DFT results

## V3Ru4Zn (Pmmm)
DFT (r2SCAN) results
calculated band gap: 0.00 eV

## UPr2Sr3P6 (C2/m)
hybrid DFT (HSE06) results
remark: 4f levels left out
calculated band gap: 1.19 eV

## RbLiOsCl6 (P312)
r²SCAN+rVV10 results
calculated band gap: 0.36 eV

## Mn3GeI8 (R-3m)
hybrid DFT (HSE06) results
calculated band gap: 3.13 eV

## FeFr2Se2 (Ibam)
r²SCAN+rVV10 results
calculated band gap: 1.05 eV

## Mg2BiTlO6 (R3)
DFT (r2SCAN) results
calculated band gap: 1.21 eV

## CrBa3N4 (Pbca)
DFT (r2SCAN) results
calculated band gap: 1.66 eV

## CaAgSe2O6 (C2/c)
hybrid DFT (HSE06) results
calculated band gap: 1.90 eV